Within r2SCAN+U, VTcO₄ (I4₁md) is found to have a spin polarisation of a current along its best direction of 0.0 %, a largest altermagnetic splitting of 0.00 eV, a mean altermagnetic splitting of 0.000 eV and a lead of the best altermagnetic order over the best other of -2.0 meV per magnetic atom.
Cs₃MnH₅ (I4/mcm) was studied in r2SCAN, where its spin polarisation of a current along its best direction equals 0.0 %, its largest altermagnetic splitting equals 0.00 eV and its mean altermagnetic splitting equals 0.000 eV.
Within r2SCAN+U, CoTiO₃ (R-3) is found to have a spin polarisation of a current along its best direction of 0.0 %, a largest altermagnetic splitting of 0.00 eV and a mean altermagnetic splitting of 0.000 eV.
Fe₂(OH)₃Cl (R-3m) was studied in r2SCAN, where its spin polarisation of a current along its best direction equals 0.0 %, its largest altermagnetic splitting equals 0.00 eV and its mean altermagnetic splitting equals 0.000 eV.
Within r2SCAN+U+rVV10, MnCrBr₄ (P2₁2₁2) is found to have a spin polarisation of a current along its best direction of 0.0 %, a largest altermagnetic splitting of 0.00 eV, a mean altermagnetic splitting of 0.000 eV and a lead of the best altermagnetic order over the best other of -11.3 meV per magnetic atom.
CaFeO(AsO₄) (C2/c) was studied in r2SCAN, where its spin polarisation of a current along its best direction equals 0.0 %, its largest altermagnetic splitting equals 0.00 eV, its mean altermagnetic splitting equals 0.000 eV and its lead of the best altermagnetic order over the best other equals -5.8 meV per magnetic atom.
LiFe₂VS₄ (P-42m) was studied in r2SCAN+rVV10, where its spin polarisation of a current along its best direction equals 0.0 %, its largest altermagnetic splitting equals 0.00 eV, its mean altermagnetic splitting equals 0.000 eV and its lead of the best altermagnetic order over the best other equals -4.2 meV per magnetic atom.
Within r2SCAN+U, LiCo₂AlO₄ (Pmn2₁) is found to have a spin polarisation of a current along its best direction of 0.0 %, a largest altermagnetic splitting of 0.00 eV, a mean altermagnetic splitting of 0.000 eV and a lead of the best altermagnetic order over the best other of 0.0 meV per magnetic atom.
Within r2SCAN, CuMnO(PO₄) (C2/c) is found to have a spin polarisation of a current along its best direction of 0.0 %, a largest altermagnetic splitting of 0.00 eV, a mean altermagnetic splitting of 0.000 eV and a lead of the best altermagnetic order over the best other of -10.9 meV per magnetic atom.
Within r2SCAN, CrSbSe₃ (Pnma) is found to have a spin polarisation of a current along its best direction of 0.0 %, a largest altermagnetic splitting of 0.00 eV, a mean altermagnetic splitting of 0.000 eV and a lead of the best altermagnetic order over the best other of -3.7 meV per magnetic atom.
Within r2SCAN+U, Li₂VO₃ (P-1) is found to have a spin polarisation of a current along its best direction of 0.0 %, a largest altermagnetic splitting of 0.00 eV and a mean altermagnetic splitting of 0.000 eV.
Within r2SCAN+U, Mn₂FeCl₆ (C2/m) is found to have a spin polarisation of a current along its best direction of 0.0 %, a largest altermagnetic splitting of 0.00 eV and a mean altermagnetic splitting of 0.000 eV.
Within r2SCAN+U+rVV10, CaFe3O5 (Cmcm) is found to have a spin polarisation of a current along its best direction of 0.0 %, a largest altermagnetic splitting of 0.00 eV, a mean altermagnetic splitting of 0.000 eV and a lead of the best altermagnetic order over the best other of -7.2 meV per magnetic atom.
Within r2SCAN+U+rVV10, Na₂TiCl₄ (Pbam) is found to have a spin polarisation of a current along its best direction of 0.0 %, a largest altermagnetic splitting of 0.00 eV, a mean altermagnetic splitting of 0.000 eV and a lead of the best altermagnetic order over the best other of -9.6 meV per magnetic atom.
kullerudite (NiSe₂) was studied in r2SCAN, where its spin polarisation of a current along its best direction equals 0.0 %, its largest altermagnetic splitting equals 0.00 eV, its mean altermagnetic splitting equals 0.000 eV and its lead of the best altermagnetic order over the best other equals -26.1 meV per magnetic atom.
Within r2SCAN+U, MnCrCl4 (P21212) is found to have a spin polarisation of a current along its best direction of 0.0 %, a largest altermagnetic splitting of 0.00 eV, a mean altermagnetic splitting of 0.000 eV and a lead of the best altermagnetic order over the best other of -6.8 meV per magnetic atom.